Calculated properties

crystal, space group, system, functional, isomer shift against CaSnO3 or SnO2 (Sn) [mm/s], quadrupole splitting (Sn) [mm/s], field gradient Vzz (Sn) [×10²¹ V/m²], field gradient's asymmetry (Sn)
Ba2Zn3SnGe4, P-4m2, 119Sn Mössbauer spectrum, r2SCAN meta-GGA, 2.37, 1.17, -14.1, 0.00
InNSnY4, Cmcm, Sn-119 Mossbauer data, r2SCAN meta-GGA, 1.73, 0.45, -5.42, 0.00